Computed values

r2SCAN+rVV10 gives Be2 Nd1 Pt3 [P6/mmm] (remark: 4f moments left out) a net moment of 0.00 μB per atom.
r2SCAN, for the best-conducting or the mean polarisation predicts that Lu1 Mg1 Pd2 [P6$_3$/mmc] (remark: above a zero of ε1 at 2.46 eV that is too damped to count) has an energy of the lowest plasmon for the best-conducting or the mean polarisation of 9.75 eV.
HSE06 hybrid DFT predicts that As1 Bi1 Ca1 Sr1 Zn1 [Cmc2$_1$] has a calculated least direct gap of 0.48 eV, a density of 5.47 g/cm³ and an energy above competing phases of 61 meV/atom.
r2SCAN meta-GGA predicts that F3 Li1 Pb1 [R-3c] has a density of 7.59 g/cm³ and a cohesive energy of 4.19 eV/atom.